{"compound": "Al atom at the [1-100]-axis symmetric tilt grain boundary on the (11-24) plane of hcp Ru", "system": "one solute per 0.65 nm² of boundary area", "method": "r2SCAN meta-GGA", "remark": "not checked against measurements; the host has moments that may be an artifact", "free-surface segregation energy from a substitutional site in bulk Ru (negative if bound) (solute at its most stable site on either fracture surface) [eV]": -1.40}